{"formula": "water attack on cluster-modeled Al2O3 (AlF2(H2O)-OAl(OH)2(H2O)) with Al-O bond rupture in aqueous solution", "case": "3 further explicit waters, in pure water, hydrolysis", "xc": "PBE0-D3(BJ)/SMD//B3LYP-D4", "remark": "this method missed its lab check; the change with temperature is unreliable; the metal has fewer neighbors than in many solids, so may react far more easily than its film; the metal may hold too few waters; ωB97M-V's barriers on metals are below measured ones; forms with a further bridge, which can be much lower, were left out", "log10 of the Eyring rate per bond in s⁻¹ (80 °C, in pure water)": 5.7, "log10 of the Eyring rate per bond in s⁻¹ (160 °C, in pure water)": 6.9}
{"formula": "P–O bond cleavage in PO(OH)2-OPO(OH)2 (a cluster model of phosphosilicate glass) by HF2⁻ in aqueous solution", "case": "3 further explicit waters, etchant at 1 mol/L, associative path", "xc": "ωB97M-V/SMD//B3LYP-D4", "remark": "this method missed its lab check", "gas-phase electronic part of the Gibbs energy barrier at 25 °C [kJ/mol]": 44.6, "continuum solvation part of the Gibbs energy barrier at 25 °C [kJ/mol]": 34.1, "zero-point part of the Gibbs energy barrier at 25 °C [kJ/mol]": 5.1, "thermal enthalpy part of the Gibbs energy barrier at 25 °C [kJ/mol]": -0.3, "entropic (-TΔS) part of the Gibbs energy barrier at 25 °C [kJ/mol]": 0.6}
{"formula": "formation of AlI* and CH3CH(CH2)CH3* from Al(CH3CH(CH2)CH3)I* on the Al3Ti(110) surface terminated by aluminum", "xc": "RPBE//rev-vdW-DF2", "remark": "this method puts whole depositions too far uphill", "reaction energy (each species adsorbed separately) [eV]": 0.36}
{"formula": "the reaction cyclo[C(CH3)(SiH3)CHCHCHCH]* → (MeCp)* + SiH3* on Sc/Si-terminated ScSi(010) (axes c < a < b)", "xc": "r²SCAN+rVV10//rev-vdW-DF2", "remark": "the same calculation in rev-vdW-DF2 missed its lab check; the program warned about an electronic state; it probably has a faster way to split", "activation barrier from the adsorbed reactant [eV]": 0.48, "energy of the transition state relative to the gas-phase reactant [eV]": -1.74}
{"formula": "pair of neutral F and Ru atoms in vacuum", "case": "lowest electronic state found, relative to the separate atoms", "xc": "scalar-relativistic ωB97M-V", "remark": "not checked against measurements", "interaction energy (0.5 Å apart) [eV]": 790.9, "interaction energy (0.6 Å apart) [eV]": 425.8, "interaction energy (0.7 Å apart) [eV]": 233.3, "interaction energy (0.8 Å apart) [eV]": 132.9, "interaction energy (0.9 Å apart) [eV]": 78.51, "interaction energy (1 Å apart) [eV]": 46.80}
{"formula": "zinc-blende aluminum antimonide", "case": "tungsten substitutional on aluminum (W_Al)", "xc": "r²SCAN+rVV10 with HSE06 band edges", "remark": "such peaks were too low in GaN", "emission peak if radiative (hole capture at charge 0) [eV]": 0.78}
{"formula": "HZO", "sg": "P-1, No. 2", "case": "boron substitutional on oxygen (B_O), an ordered alloy, on the 2i site with 1 Hf + 2 Zr + 1 O neighbours at a mean 2.20 Å", "xc": "r²SCAN with HSE06 band edges", "remark": "a charge may not be stable; the host's gap may be too narrow", "transition level above valence band (+1/0) [eV]": 4.37, "transition level below conduction band (+1/0) [eV]": 1.01, "transition level above valence band (0/-1) [eV]": 4.43, "transition level below conduction band (0/-1) [eV]": 0.94}
{"formula": "amorphous phase of La2Si2O7", "case": "reaction Si-O + H2O → Si-OH + H-O of one molecule with one Si-O bond, at one 1.59 Å bond picked for a low transition state, with the attacked Si bonded to 4 O, and the leaving O to 1 Si and 2 La at angles of 105° and 141° to the bond", "xc": "r²SCAN on r²SCAN+rVV10 geometries", "remark": "barely checked against measurements; a learned potential made the glass; other bonds change too; probably about 0.2 eV too low, to judge by coupled cluster on molecules; the search is unsure in glasses with a metal; includes the molecule's move from another atom, where it may react more easily; the attacked bond doesn't fully break; a higher saddle may lie on the way", "activation barrier (from the molecule's lowest state beside the bond) [eV]": 0.72}
{"formula": "gaseous Al2Cl6", "case": "name: aluminium trichloride dimer", "xc": "ωB97X-D3(BJ)", "Hirshfeld charge on each Al atom [e]": 0.41, "least positive Hirshfeld charge on one Cl atom [e]": -0.20, "most positive Hirshfeld charge on one Cl atom [e]": -0.02}
{"formula": "homogeneous gas reaction MoOF4 + H2O → Mo(OH)2F4 (addition route)", "xc": "r²SCAN-D4//ωB97X-D3(BJ)", "remark": "not checked against measurements", "reaction enthalpy at 298 K [kJ/mol]": 16.5}
{"formula": "In-Ga-Zn oxide (amorphous, 2:1:3 metal atomic ratio)", "case": "O atom (bonded to 2 In, 1 Ga and 1 Zn at 1.91 to 2.27 Å), defect-free, quenched sample 2", "xc": "HSE06 on r²SCAN geometries", "remark": "such values missed their lab check; a learned potential made the glass", "quadrupole coupling C_Q of ¹⁷O [MHz]": 2.65}
{"formula": "bare Pt(111)", "case": "one impact of a neutral 6.8 eV Xe atom, incident at 45° from the normal, on a line that passes 1.37 Å from Pt at the top and 0.74 Å from Pt at the top, slab at 0 K, depths below the host's highest atom, negative above it", "xc": "r²SCAN molecular dynamics", "remark": "one trajectory, not a mean", "depth of the projectile (at 113.1 fs) [Å]": -2.03, "depth of the projectile (at 136.5 fs) [Å]": -2.03, "depth of the projectile (at 191 fs) [Å]": -2.55, "depth of the projectile (at 243.1 fs) [Å]": -3.18, "depth of the projectile (at 295.3 fs) [Å]": -3.81, "depth of the projectile (at 347.7 fs) [Å]": -4.44}
{"formula": "bare ruthenium(0001)", "case": "reaction Ru(EtCp)2 → C14H17Ru* + H* (by C-H scission; Ru(EtCp)2 = bis(ethylcyclopentadienyl)ruthenium) at a full inhibitor layer of butylamine (bound by BuNH2 → C4H10N* + ½ H2; 2.5 per nm²), 1.57 nm² cell, gas at 10 Pa", "xc": "transition-state theory on r²SCAN+rVV10", "remark": "not checked against measurements; an unconfirmed saddle; assumes that the H is carried off; with estimated vibrations", "log10 of the net rate per site in s⁻¹, ignoring competing reactions (150 °C)": -0.2, "log10 of the net rate per site in s⁻¹, ignoring competing reactions (250 °C)": -0.5, "log10 of the net rate per site in s⁻¹, ignoring competing reactions (350 °C)": -0.6}
{"formula": "Rh2Si", "sg": "Pnma", "case": "Si vacancy", "xc": "r2SCAN", "remark": "not checked against measurements; a lower path may exist", "migration volume (along b) [Å³]": 3.4, "Vineyard attempt frequency (along b) [THz]": 53, "magnitude of the saddle's imaginary frequency (along b) [THz]": 2.3}
{"formula": "surface reaction between Al(CH3)2* and RhF6* giving Al(CH3)2F* and RhF5* on rhodium (111)", "xc": "harmonic transition-state theory on RPBE//rev-vdW-DF2", "remark": "the saddle is only one stage's, and another may be higher; DFT didn't follow the whole path", "log10 of the backward rate constant in s⁻¹ (300 °C, per site at unit coverages)": -7.8}
{"formula": "α-quartz silicon dioxide", "case": "oxygen divacancy (V_O–V_O), in its lowest form at each charge", "xc": "DD-r²SCAN", "remark": "not checked against measurements", "relaxation volume (charge -1, Fermi level at the valence band top) [Å³]": -11.1, "relaxation volume (charge -1, Fermi level at the conduction band bottom) [Å³]": -31.8}
{"formula": "bare monoclinic WO3(001)", "case": "ordered monolayer of the thiol C12H10S (R-SH → RS* + H*, R = biphenyl-4-yl, H* on a surface anion), 3.69 molecules per nm², 2 per cell", "xc": "rev-vdW-DF2", "remark": "not checked against measurements; protons moved, so the layer isn't quite the equation's product", "reaction energy per molecule (from the uncoated surface and the gas, negative if favourable) [eV]": -1.40, "reaction energy per area (from the uncoated surface and the gas, negative if favourable) [eV/nm²]": -5.2}
{"formula": "V_O point defect at the 180° DW on (010) in o-HfO2 (Pca2_1)", "case": "with the tetragonal pattern reversed and the polar layers in register, which is locally Pbca, charge +1, defect at (0.25, 0.25, 0.25) of the non-polar parent's cell, 4-fold O site, one defect per 53 Å² of wall", "xc": "r²SCAN+rVV10", "remark": "not checked against measurements; uncorrected for its images' field, which can attract the wall", "binding energy to the wall (positive if they attract) [eV]": -0.002, "size of its energy difference between the two domains [eV]": 0.000}
{"formula": "a (110) superlattice of rock-salt MgO and BeO", "case": "3 and 1 cation planes in turn, stress-free, space group Pm", "xc": "HSE06 on r²SCAN+rVV10 geometries", "remark": "not checked against measurements", "calculated band gap [eV]": 6.6}
{"formula": "surface reaction BBB_ads → B2_ads + B_ads on NiSi(111), Ni/Si termination", "xc": "optB88-vdW//rev-vdW-DF2", "remark": "the same calculation in rev-vdW-DF2 missed its lab check; the surface itself rearranges; the saddle has no imaginary mode on a rigid slab; the barrier may be too low, as DFT didn't follow the whole path", "activation barrier from the adsorbed reactant [eV]": 0.82}
{"formula": "vacuum-separated ZrO2 (001) slab containing 6 cation planes and constructed from the non-centrosymmetric orthorhombic structure (space group Pca2_1)", "case": "polar axis c, at +3% biaxial strain, bare, faces named by its polarization as cut", "xc": "r²SCAN on r²SCAN+rVV10 geometries", "remark": "not checked against measurements; the film left that phase as it relaxed, and what it became depends on the search", "excess energy per surface area (mean of both faces, relative to the equally strained crystal) [J/m²]": 1.332, "energy relative to the bulk monoclinic (P21/c) phase without strain [meV per cation]": 505.2, "vacuum level at the polarization's positive face minus that at its negative face [eV]": -0.01}
{"formula": "interstitial H near the interface of SiO2 on Si(001) under 1.5% biaxial compression", "case": "8.3 Å into the Si from interface 1, bonded to 2 Si at charge +1, bonded to 1 Si at charge -1", "xc": "HSE06", "remark": "one site in one model; a metastable level; this method missed its lab check", "vertical level above valence band of Si (charge 0 to +1) [eV]": 0.71, "relaxation energy after the vertical transition (charge 0 to +1) [eV]": 0.07, "mass-weighted displacement ΔQ between the charge states (+1/0) [amu^½ Å]": 1.3}
{"formula": "gas-phase reaction PMe2(SH) → PMe2 + SH", "xc": "a collision-limit estimate on ωB97M-V//PBE0-D3(BJ)", "remark": "not checked against measurements", "log10 of an upper bound on the high-pressure rate constant in s⁻¹ (200 °C)": -14.9, "log10 of an upper bound on the high-pressure rate constant in s⁻¹ (300 °C)": -9.2, "log10 of an upper bound on the high-pressure rate constant in s⁻¹ (400 °C)": -5.2}
{"formula": "monoclinic As2Se3", "sg": "P21/c", "case": "interstitial Zn", "xc": "r²SCAN+rVV10 with HSE06 band edges", "remark": "a lower state may be missing", "zero phonon line (hole capture at charge 0) [eV]": 1.14, "relaxation energy (hole capture at charge 0) [eV]": 0.47, "mean phonon energy (hole capture at charge 0) [meV]": 14, "lower bound on the Huang Rhys factor (hole capture at charge 0)": 33.2, "classical barrier to nonradiative capture (hole capture at charge 0) [eV]": 0.24, "emission width at 300 K (hole capture at charge 0) [eV]": 0.37}
{"formula": "reaction CoH* + H* → Co* + H2* on Si-terminated CoSi2(111)", "xc": "RPBE//rev-vdW-DF2", "remark": "probably too high; only an estimate, as no saddle converged", "activation barrier from the separately adsorbed reactants [eV]": 0.35}
{"formula": "Heusler Pd2ScSn", "case": "r2SCAN structure", "xc": "r2SCAN", "ballistic conductance per area (across the (001) plane) [×10¹⁵ S/m²]": 0.503, "ballistic conductance per area (across the (110) plane) [×10¹⁵ S/m²]": 0.544, "ballistic conductance per area (across the (111) plane) [×10¹⁵ S/m²]": 0.560}
{"formula": "reaction Ni(dmap)* → Ni* + dmap* on Ni(111)", "case": "dmap: 1-dimethylamino-2-propoxide", "xc": "harmonic transition-state theory on optB88-vdW//rev-vdW-DF2", "remark": "the same calculation in rev-vdW-DF2 missed its lab check on barriers; close to its periodic image, so may depend on the cell's size; no saddle, as the path falls straight to the products", "log10 of the forward rate constant in s⁻¹ (200 °C)": 4.0, "log10 of the forward rate constant in s⁻¹ (300 °C)": 5.3, "log10 of the forward rate constant in s⁻¹ (400 °C)": 6.3, "log10 of the backward rate constant in s⁻¹ (300 °C, per site at unit coverages)": 8.7}
{"formula": "amorphous InGaZnO4", "case": "O atom (bonded to 1 In, 1 Ga and 1 Zn at 1.84 to 2.01 Å), defect-free, quenched sample 4", "xc": "r2SCAN", "remark": "such values missed their lab check; a learned potential made the glass", "quadrupole coupling C_Q of ¹⁷O [MHz]": 4.89, "field-gradient asymmetry η": 0.55}
{"formula": "molybdenum thermal ALD on the Mo(321) surface by alternating MoF6 and Si2H6 pulses", "case": "doses: 10 Pa for 2 s then 100 Pa for 10 s, with 5 s purges", "xc": "a mean-field microkinetic model on r²SCAN+rVV10//rev-vdW-DF2 (worse than guessing on published processes)", "remark": "this model missed its lab check; every site acts as a step edge in the model; some by-products' volatility is assumed", "highest temperature of the ALD window (scanned from 50 to 400 °C) [°C]": 400}
{"formula": "β-Si3N4(0001) surface terminated with 6.0 NH2 and 6.0 NH per nm²", "case": "band of the Si-N stretch of NH2 bonded to Hf and Si (mixed with the motion of the slab's own bonds; one mode per cell) at the reacting site after the step N-H* + Hf(NMe2)4 → N-Hf(NMe2)3* + HNMe2, 1.5 nm² cell", "xc": "rev-vdW-DF2", "remark": "the product may have lower forms", "mean length of the stretching bonds [Å]": 1.773}
{"formula": "In-Ga-Zn oxide (amorphous, 3:1:2 metal atomic ratio)", "case": "In atom (bonded to 6 O; 2.74 Å from the defect) at an O vacancy holding two H (charge +2; as one H on metal and a hydroxyl; the missing O was bonded to 2 In, 1 Ga and 1 Zn; nearest metals In at 2.0 Å, In at 2.2 Å, Ga at 2.2 Å, Zn at 2.9 Å and Ga at 3.4 Å)", "xc": "r2SCAN", "remark": "such values missed their lab check, which had only other elements; a learned potential made the glass", "quadrupole coupling C_Q of ¹¹⁵In [MHz]": 228, "field-gradient asymmetry η": 0.32}
{"formula": "dissociation of adsorbed SiHCl3 into adsorbed SiCl3 and H on Co/Si-terminated CoSi(100) with 7.7 preadsorbed O atoms per nm²", "case": "1.17 nm² cell", "xc": "RPBE//rev-vdW-DF2", "remark": "the layer has a lower arrangement that the search missed; the surface itself rearranges; counts from the reactant's rearranged layer; the barrier may be too low, as DFT didn't follow the whole path; it binds differently on the clean surface; the clean surface's value is doubtful", "energy of the transition state less that on the clean surface, both relative to the gas [eV]": 0.83}